Computed values

crystal & symmetry & system & functional & remark & result \\
\hline
W(110) with 0.9 O/nm² on the terrace & - & etch step *W + *O → WO(g) (the W is an adatom, and takes O from the terrace), 1.13 nm² cell & r²SCAN+rVV10 & its electronic state is in doubt & zero-point correction to the reaction energy to the separated products -0.04 eV \\
freestanding anatase-phase (I41/amd) TiO$_2$ nanosheet with (001) faces and 6 cation layers & - & 2×2 cell, with 2 × (O added as a peroxide) on each face per 57 Å² cell & r²SCAN+rVV10 & not checked against measurements; the k-mesh can miss a band edge & ionisation potential averaged over the two faces 6.85 eV; electron affinity averaged over both surfaces 5.25 eV; computed band gap E$_g$ (counting any surface states) 1.60 eV \\
ordered Hf$_{0.5}$Zr$_{0.5}$O$_2$ & No. 7 & O vacancy adjacent to substitutional Al on the Hf site ($\mathrm{V_{O}}$–$\mathrm{Al_{Hf}}$), polar orthorhombic phase, Hf and Zr in alternate (001) planes, charge 0, spin 1/2, on the O site with 2 Hf and 2 Zr at a mean 2.19 Å, about C1 symmetry, nucleus: Al with 6 O at 1.90 to 2.14 Å, part of the defect, 3.79 Å from the atom with the most spin & HSE06 hybrid DFT & the isotropic part lacks core polarization & smallest-magnitude principal value of the ²⁷Al hyperfine tensor -0.24 MHz; ²⁷Al principal hyperfine constant A$_{ii}$ (middle in magnitude) -0.34 MHz; largest-magnitude principal component of A(²⁷Al) 0.83 MHz \\
reaction Ti(N(CH3)2)(NH2)* → Ti(N(CH3)2)* + NH2* on N/Ti-terminated TiN(100) & - & - & r²SCAN+rVV10//rev-vdW-DF2 & this method puts whole depositions too far uphill & reaction energy for separately adsorbed reactants and products 1.86 eV \\